When the reaction Rh(acac)(cod)(g) + 11 NH3(g) → Rh(s) + 11 HCN(g) + 2 CO(g) + 41/2 H2(g) (acac: acetylacetonate, cod: 1,5-cyclooctadiene) is calculated with optB88-vdW//rev-vdW-DF2 (remark: this method missed its lab check, putting depositions too far uphill), the electronic energy change of the reaction, ΔE is 26.00 eV, the Gibbs reaction energy at 200 °C, all gases at 1 bar each is 7.03 eV, the Gibbs reaction energy at 300 °C, all gases at 1 bar each is 4.09 eV and the Gibbs reaction energy at 400 °C, all gases at 1 bar each is 1.10 eV.

We ran rev-vdW-DF2 on the reaction Ru(C6H6)(chd)(g) + 12 HCOOH(g) → Ru(s) + 24 CO(g) + 19 H2(g) (chd: 1,3-cyclohexadiene) (remark: this method missed its lab check, putting depositions too far uphill) and found that its electronic energy change of the reaction, ΔE is 28.67 eV, its Gibbs reaction energy at 200 °C, all gases at 1 bar each is 3.64 eV, its Gibbs reaction energy at 300 °C, all gases at 1 bar each is -0.54 eV and its Gibbs reaction energy at 400 °C, all gases at 1 bar each is -4.74 eV.

We ran rev-vdW-DF2 on the reaction MoOCl4(g) + CO(g) → Mo(s) + CO2(g) + 2 Cl2(g) (remark: this method missed its lab check, putting depositions too far uphill) and found that its electronic energy change of the reaction, ΔE is 3.47 eV, its Gibbs reaction energy at 200 °C, all gases at 1 bar each is 2.99 eV, its Gibbs reaction energy at 300 °C, all gases at 1 bar each is 2.89 eV and its Gibbs reaction energy at 400 °C, all gases at 1 bar each is 2.79 eV.

When the reaction Ir(acac)3(g) + 57/2 O3(g) → Ir(s) + 9 CO2(g) + 6 CO(g) + 57/2 O2(g) + 21/2 H2O(g) (acac: acetylacetonate) is calculated with optB88-vdW//rev-vdW-DF2 (remark: this method missed its lab check, putting depositions too far uphill), the electronic energy change of the reaction, ΔE is -90.88 eV, the Gibbs reaction energy at 200 °C, all gases at 1 bar each is -108.47 eV, the Gibbs reaction energy at 300 °C, all gases at 1 bar each is -112.11 eV and the Gibbs reaction energy at 400 °C, all gases at 1 bar each is -115.68 eV.